First-principles data

Pt4Au8GaSn11 (C2) / r²SCAN+SOC / DOS within ~0.4 eV of E_F: 0.370 states/eV per atom
La₃Se₂S (P3̄m1, #164), neutral V_La (next to 3 S and 3 Se), supercell of 24 atoms / DFT-PBEsol / DOS within ~0.4 eV of E_F: 0.505 states/eV per atom
Sn₂CoLa₆ (P6̄2m, #189) / mBEEF / DOS within ~0.4 eV of E_F: 1.126 states/eV per atom
TiZr₅HfN₇ (Cm, #8), Cl_N (site 2 of 7), 1 out of 21 / DFT-r2SCAN / DOS within ~0.4 eV of E_F: 0.349 states/eV per atom